Calculated properties

Calculations on MoOF3(a) → MoF3(a) + O(a) on the Mo(111) facet with harmonic transition-state theory on optB88-vdW//rev-vdW-DF2 (remark: the same calculation in rev-vdW-DF2 missed its lab check on barriers) yield a decadic logarithm of the forward rate coefficient in s⁻¹ at 200 °C of 5.6, a decadic logarithm of the forward rate coefficient in s⁻¹ at 300 °C of 6.9, a decadic logarithm of the forward rate coefficient in s⁻¹ at 400 °C of 7.8 and a log10 of the reverse rate constant in s⁻¹ at 300 °C, per site at unit coverages of 3.5.
With HSE06//r²SCAN+rVV10, we obtain for the initially clean α-MoO3(010) surface with 1.5 O atoms per nm² each replaced by 2 F (cell area 1.29 nm²) (remark: the slab may be too thin) a vacuum-level shift ΔE_vac from the unmodified surface, with the slab-interior potential as reference of -0.08 eV.
Calculations on the dissociation of adsorbed SiH2Br into adsorbed SiH2 and adsorbed Br on the Si-terminated (021) surface of C49-TiSi2 (indexed with a < c < b) with harmonic transition-state theory on RPBE//rev-vdW-DF2 yield a decadic logarithm of the forward rate coefficient in s⁻¹ at 200 °C of 6.4, a decadic logarithm of the forward rate coefficient in s⁻¹ at 300 °C of 7.5, a decadic logarithm of the forward rate coefficient in s⁻¹ at 400 °C of 8.3 and a log10 of the reverse rate constant in s⁻¹ at 300 °C, per site at unit coverages of 5.9.
Calculations on a Si atom (bonded to 1 H at 1.48 Å and 3 C at 1.88 Å; 0.9 Å into the 4H-SiC from the interface at the Si face (0001) of 4H-SiC) in a stack of Al2O3/4H-SiC(0001) with r²SCAN ΔSCF on HSE06 geometries (remark: atoms' shifts narrowly missed their lab check; one small model of the interface; the frozen core made Si's shifts 12% too large in test molecules) yield a silicon 2p binding energy minus its average over the interior of the 4H-SiC of -0.14 eV.
Calculations on the gas-phase dissociative electron attachment e⁻ + ZrMeF3 → ZrF3 + CH3⁻ with PBE0-D3(BJ)//ωB97X-D3(BJ) (remark: not checked against measurements) yield a thermodynamic threshold energy at 0 K of 3.16 eV.
With r²SCAN ΔSCF on r²SCAN+rVV10 geometries, we obtain for a C atom (bonded to 2 H, C and In, and to Zn of the surface) of intact adsorbed InEt3 on clean amorphous InGaZnO4 (adsorbed at an areal density of 0.86/nm²) (remark: its lab check passed, but had no case like this; one small patch, and a learned potential made the glass; at best metastable, as a reacted form is lower) a C 1s core-electron binding energy (CEBE) from the adsorbate-free substrate's vacuum level on a scale anchored to one measured line of 289.63 eV.
Calculations on F_O–C_O in monoclinic HfO2 [P2_1/c] (charge -1, on the O site with 4 Hf at 2.14 to 2.25 Å and the O site with 3 Hf at 2.04 to 2.14 Å, atom: Hf with 5 O at 2.06 to 2.26 Å, 1 C at 2.11 Å and 1 F at 2.34 Å, 2.1 Å from the defect) with PBEsol ΔSCF on r²SCAN geometries (remark: such values missed their lab check, which had only other elements; the frozen core may make Hf's shifts 10 to 20% too large) yield a change in hafnium 4f binding energy from its perfect-crystal value of -0.95 eV.
With r²SCAN on r²SCAN+rVV10 geometries, we obtain for a Cl atom (bonded to Al and 2 Ni of the surface) of reacted SiMeCl3 (split into CH3Cl2Si (on Ni) and Cl (on Al and Ni)) on bare NiAl(110) (coverage 1.08 per nm²) (remark: other products may be lower) an initial-state Bader charge of Cl (no core hole) of -0.72 e, a final-state Bader charge of Cl, including the core-hole charge of -0.13 e and a gain in QTAIM electron population of the adsorbate due to the core hole (exaggerates the charge transfer) of 0.48.
With r²SCAN ΔSCF on r²SCAN+rVV10 geometries, we obtain for an O atom (in a molecule with no bond to the surface; bonded to H and C; donating an H bond to O) of intact adsorbed tBuCOOH on amorphous SiO2 with 4.1 OH groups/nm² (adsorbed at an areal density of 0.69/nm²) (remark: its lab check passed, but had no case like this; one small patch, and a learned potential made the glass; the surface is metastable, as it has a lower form) an O 1s core-electron binding energy (CEBE) from the adsorbate-free substrate's vacuum level on a scale anchored to one measured line of 539.46 eV, a XPS chemical shift of O 1s from the substrate component of 1.26 eV, an initial-state contribution to the O 1s core-level shift relative to the substrate peak of 0.97 eV and a core-hole screening contribution to the O 1s BE shift relative to the substrate signal of 0.29 eV.
Calculations on Sr adatom on a free-standing graphene sheet with a C monovacancy edged by 3 N dopants, one on each rim site with RPBE on r²SCAN+rVV10 geometries (remark: not checked against measurements) yield a trans-sheet penetration energy barrier measured from the as-landed position of 6.26 eV.
With rev-vdW-DF2, we obtain for CH3OH_ads → CH2OH_ads + H_ads on aluminum-terminated Al3Ti(110) (remark: this method missed its lab check) a forward barrier E_a,fwd, referenced to the adsorbed reactant of 1.69 eV and an E_TS − E(gas-phase reactant) of 1.00 eV.
With optB88-vdW//rev-vdW-DF2, we obtain for the elementary step *Al(acac)(CH3) → *Al(CH3) + *acac on IrAl(110) (Al/Ir-terminated) (acac: acetylacetonate) (remark: the same calculation in rev-vdW-DF2 missed its lab check; the saddle has no imaginary mode on a rigid slab; the surface itself rearranges; DFT didn't follow the whole path) a forward barrier E_a,fwd, referenced to the adsorbed reactant of 1.22 eV.
With PBEsol ΔSCF on r²SCAN geometries, we obtain for Cl_O–Cl_O in α-Al2O3 [R-3c] (charge +2, atom: Al with 4 O at 1.79 to 1.94 Å and 2 Cl at 2.27 to 2.29 Å, 2.3 Å from the defect) (remark: such values missed their lab check, which had only other elements) a change in aluminum 2p binding energy from its perfect-crystal value of 0.62 eV.
Calculations on the aqueous-phase reaction between CH3C(O)OOH and GeH4 forming CH3COOH and GeH3(OH) (1 mol dm⁻³ in pure water, undissociated forms, no explicit solvent) with LC-ωPBE-D3(BJ)/SMD//B3LYP-D4 (remark: checked against only a few measurements) yield a reaction Gibbs energy Δ_rG at 25 °C of -361.1 kJ mol⁻¹.
Calculations on Sr-deficient perovskite SrTiO3 with 1 Sr-site vacancy and 2 Sr-site La per 4 f.u. (lowest arrangement found, stress-free, space group Amm2, pseudocubic axes a ≤ b ≤ c, single domain at 0 K and fixed strain) with r²SCAN+rVV10 with PBEsol's Born charges and ε∞ (remark: this method missed its lab check; the cell is polar, so this may be a frozen ferroelectric's response; omits the quantum motion that keeps real SrTiO3 non-polar) yield a differential permittivity along a averaged over fields from −1 to +1 MV/cm of 183, an electric-field-induced polarisation in the a direction at 1 MV/cm of 16.07 μC cm⁻² and a capacitive energy density at an a-axis electric field of 1 MV/cm of 6.13 J/cm³.
With PBE0-D3(BJ), we obtain for the gas-phase reaction Ir(acac)(C4H6) → Ir(acac) + butadiene (C4H6: butadiene, acac: acetylacetonato) a shortest Ir-C distance to the leaving ligand in the reactant of 2.072 Å, a maximum Ir–C bond distance to the dissociating ligand in the undissociated reactant of 2.098 Å, a Wiberg-Mayer bond order to the leaving group (total) of 2.25, a q_Bader(LG), reactant (LG = leaving group) of -0.18 e and an electronic dissociation energy to unrelaxed fragments of 640 kJ mol⁻¹.